DFT results

crystal  symmetry  system  functional  remark  result
PtSi3As2  P1  -  r2SCAN  -  atomic volume 19 Å³ per atom
C7H6CuIN4  C2  holes  r2SCAN+SOC  The undoped crystal's own electrons and holes change the coefficient by 10 μV/K or more up to 10¹⁸ per cm³ at 900 K, and the second set's often at heavier doping and lower temperature too. Those values hang on the gap, and on giving electrons and holes the same relaxation time. r2SCAN usually makes a gap too narrow. HSE06 gives these bands a gap of 2.79 eV; The holes are so heavy that they may hop rather than move in bands, which the calculation assumes  S (300 K, doping 1e+18 cm⁻³) 701 μV K⁻¹; S (300 K, doping 1e+19 cm⁻³) 502 μV K⁻¹; S (300 K, doping 1e+20 cm⁻³) 305 μV K⁻¹; S (300 K, doping 1e+21 cm⁻³) 114 μV K⁻¹
orthorhombic RbSm₂CuS₄  Cmcm, orthorhombic  -  r2SCAN  -  rms displacement u_rms of Rb along [100] at T = 298 K 0.112 Å; root mean square displacement (RMSD) of Rb along the crystallographic b axis at 298 K 0.110 Å; Rb c-axis RMS displacement at 298 K 0.144 Å; rms displacement u_rms of Sm along [100] at T = 298 K 0.080 Å; root mean square displacement (RMSD) of Sm along the crystallographic b axis at 298 K 0.089 Å; Sm c-axis RMS displacement at 298 K 0.088 Å
triclinic ZnIn₂Te₃Se  P1, triclinic  -  r2SCAN  -  index of refraction (polarization at polar angle 50° from z, azimuth −134° from x) 2.817; index of refraction (polarization at polar angle 43° from z, azimuth 19° from x) 2.914; index of refraction (polarization at polar angle 76° from z, azimuth 124° from x) 2.936
rhombohedral Mg₃Si₉B₃₆C  R3m, rhombohedral  -  r2SCAN  -  magnesium phonon band centre 132 cm⁻¹; silicon phonon band centre 383 cm⁻¹; boron phonon band centre 699 cm⁻¹; carbon phonon band centre 789 cm⁻¹
monoclinic LaAsP₄  P2₁/m, monoclinic  conduction-band electrons  HSE06+SOC  -  S (900 K, doping 1e+18 cm⁻³) -254 μV K⁻¹; S (900 K, doping 1e+19 cm⁻³) -332 μV K⁻¹; S (900 K, doping 1e+20 cm⁻³) -172 μV K⁻¹
Mg2Ni9O13  C2/m  -  r2SCAN+U  -  atomic volume 9 Å³ per atom
Ca2FeN2  C2/m  -  r2SCAN  without LO-TO splitting  highest optical phonon frequency at Γ 649 cm⁻¹
monoclinic BaLa₂WO₇  P2₁/c, monoclinic  at 600 kelvin  r2SCAN  -  cubic force at classical thermal amplitudes (% of harmonic) 22; percentage contribution of four-phonon processes to the scattering of heat-carrying phonons 8; percentage contribution of tunneling to thermal conductivity 43
cubic Cs₂TlFeF₆  Fm3̄m, cubic  -  r2SCAN+U  -  square root of the per-axis mean-square displacement (MSD) of Cs at 298 K 0.154 Å; square root of the per-axis mean-square displacement (MSD) of Tl at 298 K 0.122 Å; square root of the per-axis mean-square displacement (MSD) of Fe at 298 K 0.102 Å; square root of the per-axis mean-square displacement (MSD) of F at 298 K 0.230 Å
HfZrO4  P-1  holes  r2SCAN+SOC  -  S (600 K, doping 1e+18 cm⁻³) 754 μV K⁻¹; S (600 K, doping 1e+19 cm⁻³) 556 μV K⁻¹; S (600 K, doping 1e+20 cm⁻³) 358 μV K⁻¹; S (600 K, doping 1e+21 cm⁻³) 162 μV K⁻¹
trigonal CdZnSeS  P3m1, trigonal  p-type carriers  HSE06+SOC  -  largest ratio of power factor to scattering time at 300 K with a thermopower of at least 100 μV/K in magnitude 3.9 ×10¹⁰ W/(m K² s); largest ratio of power factor to scattering time at 600 K with a thermopower of at least 100 μV/K in magnitude 14 ×10¹⁰ W/(m K² s)